DFT results

[GLLB-SC] SnSiP2 [R3m] (remark: doubtful): hole mass (harmonic mean over directions) = 0.438 m_e
[GFN1-xTB (tight binding)] Se₇TeW₄ [No. 8], uniaxial strain ∥ [010]: +1.6%, transverse dimensions constant: hole mass (harmonic mean over directions) = 0.950 m_e, energy relative to the unstrained cell = 2.627 meV/atom, uniaxial stress, positive in tension = 2.714 GPa